First-principles data

the nickel silicide NiSi₅ (P-3m1, #164) was studied in DFT-r2SCAN, where its atomic volume equals 17.2 Å^3/atom.
The (001) surface of NaBaTaReO6 (P42/mmc) was studied in DFT-r2SCAN (remark: may be polar), where its surface energy equals 1.29 J/m².
silver aluminate (AgAlO₂) (P31m, #157) was studied in DFT-r2SCAN, where its E_form equals -2.03 eV atom⁻¹.
Within PBEsol+DMFT at 600 K, paramagnetic, YGeRuO₆ (P312, #149) (double counting: following, bands: pbesol, kelvin: 600) is found to have a calculated energy gap of the paramagnetic state from dynamical mean-field theory of 1.3 eV, a largest dynamically screened local magnetic moment along a single axis in the paramagnetic phase (DMFT) of 2.42 μB and a largest instantaneous local magnetic moment along one axis from DMFT of 2.73 μB.